First-principles data

At the LAK on r2SCAN geometries level, an In atom (neighbours O at 2.04, 2.05, 2.17, 2.35 and 2.52 Å; nearest metal Zn at 3.05 Å; 2.82 Å from the defect) at an O vacancy (charge +1; the missing O was bonded to 3 In and 1 Ga; nearest metals Ga at 2.2 Å, In at 2.3 Å, In at 2.4 Å, In at 2.8 Å and In at 3.0 Å) in low-density amorphous InGaZnO$_{4}$ (5.53 g/cm³) (remark: not checked against measurements; a learned potential made the glass; the isotropic part lacks core polarization; this form is never the stable one in HSE06) shows an isotropic hyperfine interaction with the indium-115 nucleus of -39.0 MHz, a smallest-magnitude principal value of the ¹¹⁵In hyperfine tensor of -7.0 MHz, a principal value of A(¹¹⁵In) with the second-largest magnitude of -53.0 MHz and a principal ¹¹⁵In hyperfine coupling constant of greatest magnitude of -57.0 MHz.
According to RPBE-D3//r2SCAN+rVV10, AlMe2(OiPr) adsorbed on α-cristobalite SiO2(101) with 4.9 Si-CH3 per nm² (coverage 0.61 per nm², intact) (remark: not checked against measurements; counts from the monomer, though the vapour can be largely dimers) has a ΔE$_{ads}$ (negative means binding) of -0.52 eV.